Computed values

1. tetragonal Fe6InGe in P4/mmm, +4.5% [110]/[001] shear strain: PBEsol density of states within about 0.2 eV of the Fermi energy 0.556 states/eV per atom, spin polarization near the Fermi level -62.27 %, maximum local spin moment 2.402 μ_B, strain energy per atom 9.553 meV atom⁻¹, shear stress τ 5.477 GPa
2. ZrCu2Pb in P63/mmc: r2SCAN R(589 nm) 55.99 %, refractive index at 589 nm 4.791, extinction coefficient k at 589 nm 3.164, refractive index at 193 nm 1.407, extinction coefficient k at 193 nm 2.330